Computed values

formula & symmetry & system & method & ¹H Fermi contact coupling [MHz] & ¹H dipolar hyperfine coupling T (A∥ = a$_{iso}$ + 2T) [MHz] & Voronoi spin population of the atom [electrons] & s-projected spin magnetization within the atom's PAW sphere [electrons] \\
\hline
HfZrO$_{4}$ & Pc & H–Ti defect pair (H$_\text{i}$–Ti$_\text{Hf}$), polar orthorhombic phase, Hf and Zr in alternate (001) planes, charge 0, spin 1/2, about C1 symmetry, nucleus: H with 1 O at 0.97 Å, 1 Ti at 2.30 Å and 1 Zr at 2.44 Å, part of the defect, 2.3 Å from the atom with the most spin & HSE & 4.48 & 6.81 & 0.011 & 0.001 \\